First-principles data

According to DFT-HSE06, interstitial O in wurtzite GaN (P63mc) (charge -2) has a separation between the oxygen atom and each of its 3 nearest gallium atoms of 1.88 Å, a longitudinal force constant Φ$_L$(O–Ga) for the 3 Ga atoms nearest to O of 9.4 eV/Å², a separation between the oxygen atom and each of its 3 nearest nitrogen atoms of 2.36 Å, a longitudinal force constant Φ$_L$(O–N) for the 3 N atoms nearest to O of 8.2 eV/Å², an oxygen–nitrogen separation for the 4th to 6th closest neighbouring nitrogen atoms of 2.49 Å and an O–N stretching force constant for the 4th to 6th nearest N atoms of 6.3 eV/Å².

At the DFT-r2SCAN level, a regular Si-Si bond with added H near the interface of Si4O5N2 on Si(001) (distance from interface 1 into the Si: 1.0 Å) (remark: one site in one model; the passivant doesn't stay bonded at the defect; the defect moves or rebonds away from this site; the same calculation in HSE06 missed its lab check) shows a (+1/0) charge transition level above the Si VBM of 0.66 eV.

According to r²SCAN+rVV10, Mg dopant on the Zn sublattice at the (10$\bar{1}$0)-plane 180° domain wall in wurtzite ZnO (zigzag-type IDB*, defect charge state 0, defect coverage of one per 101 Å² of wall) has a minimum Mg bond length at the lowest-energy domain-wall site of 1.94 Å, a net atomic charge of Mg from Bader analysis, most stable site at the DW of 1.74 e, a shortest Mg bond length in the preferred domain of 1.95 Å and a Q$_B$(Mg), lower-energy domain of 1.74 e.

According to HSE06 on r²SCAN geometries, a Zn atom (bonded to 4 O at 1.91 to 2.00 Å) in amorphous Ga-Zn oxide (Ga:Zn = 1:2) (defect-free, quenched sample 2) (remark: such values missed their lab check; a learned potential made the glass) has a nuclear quadrupole coupling constant C_Q of ⁶⁷Zn of -17.4 MHz.

At the scalar-relativistic r²SCAN level, an isolated Ga⁰–Lu⁰ atom pair (lowest-lying state found, unrestricted orbitals) shows a number of excess majority-spin electrons at a distance of 0.9 Å of 2, a number of excess majority-spin electrons at a distance of 1 Å of 0.00, a number of excess majority-spin electrons at a distance of 1.1 Å of 0.00, a number of excess majority-spin electrons at a distance of 1.2 Å of 0.00, a number of excess majority-spin electrons at a distance of 1.3 Å of 0.00 and a number of excess majority-spin electrons at a distance of 1.4 Å of 0.00.

At the r²SCAN+rVV10 level, the reaction PH2C(CH3)3(g) → PH2* + C(CH3)3* (dissociative adsorption) at two bonded surface atoms (bare Si and bare Si) on otherwise hydrogen-covered silicon (110) surface (in-plane supercell area 1.25 nm²) (remark: not checked against measurements) shows a product energy referenced to the separated reactants of -2.04 eV.

At the scalar-relativistic LDA level, an isolated Ge⁰–Ba⁰ atom pair (most stable electronic state found, E = 0 for the dissociated atoms) (remark: not checked against measurements) shows an interaction energy at a separation of 0.7 Å of 839.7 eV, an interaction energy at a separation of 0.8 Å of 505.6 eV, an interaction energy at a separation of 0.9 Å of 311.6 eV, an interaction energy at a separation of 1 Å of 200.0 eV, an interaction energy at a separation of 1.1 Å of 132.7 eV and an interaction energy at a separation of 1.2 Å of 89.36 eV.

At the DFT-PBEsol level, the surface step with line direction [0001] on the (10$\bar{1}$0) plane of hexagonal Ru (ruthenium) (#194) (average over 8-fold coordinated Ru atoms (cutoff 3.15 Å) on the unreconstructed (6$\bar{1}$$\bar{5}$0) vicinal surface, monolayer-high steps, 14.8 Å wide terraces with closely spaced top two planes, edge termination second lowest in PBEsol energy, with 5-fold coordinated Ru as its least coordinated atom) shows a displacement Δz from the ideal bulk site along the outward normal of the vicinal surface of -0.12 Å, a mean bond strain with respect to the bulk crystal of -1.4 % and an occupied d-band center relative to the Fermi level of -2.67 eV.

According to rev-vdW-DF2, a 5-layer stack of MoS2 in AbA CaC AbA CaC AbA stacking (sites lettered from the bottom, anions in capitals) (remark: not checked against measurements) has a fixed lattice constant (a = a$_{monolayer}$) of 3.163 Å, an interlayer binding energy per unit area per interface of 22.65 meV Å⁻², an out-of-plane potential difference (top minus bottom, in vacuum) of 0.0 mV and an out-of-plane 2D polarization (positive upward) of 0.000 pC/m.

According to r²SCAN molecular dynamics, one impact of a neutral 14 eV Ar atom on graphite(0001) surface (approach at 45° from perpendicular, extrapolated incoming path passing two first-layer C atoms at 1.42 and 0.43 Å, target temperature 0 K, depth increasing inward from the highest host atom) (remark: one trajectory, not a mean) has a depth z of the projectile 47.4 fs into the simulation of -1.66 Å, a depth z of the projectile 59.7 fs into the simulation of -1.86 Å, a depth z of the projectile 71.8 fs into the simulation of -2.15 Å, a depth z of the projectile 83.9 fs into the simulation of -2.48 Å, a depth z of the projectile 107.9 fs into the simulation of -3.15 Å and a depth z of the projectile 119.9 fs into the simulation of -3.49 Å.

At the DFT (LDA) level, Zn-doped wurtzite BeO with Zn on 33.3% of cation sites (stress-free, Be$_{32}$Zn$_{16}$O$_{48}$ SQS supercell, one configuration) (remark: not checked against measurements) shows an a-axis length of 2.839 Å and a c-axis lattice parameter of 4.612 Å.

According to r²SCAN-D4//ωB97X-D3(BJ), the gas-phase ion-pair formation e⁻ + InMe(NH3) → In(NH3)⁺ + CH3⁻ + e⁻ (remark: not checked against measurements) has a thermochemical onset at 0 K of 7.22 eV.

At the DFT-r2SCAN level, Ru$_{\mathrm{Al}}$ in L12 scandium trialuminide (#221) (remark: not checked against measurements) shows a lowest principal value of the force dipole tensor (positive when it dilates the crystal) of -1.8 eV, an intermediate principal elastic dipole component (sign convention: positive = expansive) of -1.4 eV and a largest eigenvalue of the defect force-dipole tensor (positive when the defect expands the lattice) of -1.4 eV.

According to r²SCAN+rVV10, one W atom on free-standing monolayer 1H-MoS2 with a vacancy of one Mo and all its six S neighbours (remark: this method missed its lab check; includes a lasting relaxation of the sheet; the empty opening is metastable) has a transition-state energy relative to the isolated atom, for passage through the sheet of -7.83 eV, an energy relative to bulk W at the transition state for passing through of 0.53 eV and a relative energy of the pass-through transition state (zero: adatom on pristine sheet) of -5.90 eV.

At the r²SCAN+rVV10 on rescaled rev-vdW-DF2 geometries level, As in place of one Ir atom 0.7 Å below the stepped Ir(211) surface (As relaxes off the site) (remark: the same calculation in rev-vdW-DF2 missed its lab check on pure metals; metastable, as the impurity lies lower away from the site) shows a substitutional incorporation energy (As source: gaseous AsH$_3$ minus 3/2 H$_2$, Ir sink: crystalline Ir) of -1.07 eV and an E$_{segr}$ from a like site at 4.6 Å depth to this site (negative if exothermic) of -2.08 eV.

According to PBE0-D3(BJ)//ωB97X-D3(BJ), gaseous Ir(O)H2⁺ (triplet, cation of: dihydridooxoiridium) (remark: the singlet is spin-contaminated, so the true gap is probably about twice this) has a singlet–triplet electronic energy gap (E$_S$ − E$_T$) of 0.33 eV.